Calculated properties

β-Si3N4 (P63/m), Os-for-Si substitution, net spin 2 μB at charge -4 and 1 μB at charge -5, in a metastable form at charge -5 by DD-r2SCAN (remark: one charge is never the lowest (negative U); the spin is unsure; an unsure charge correction) -> (−5/−4) level relative to the valence band maximum 5.90 eV, (−5/−4) level's depth below the conduction band minimum 1.05 eV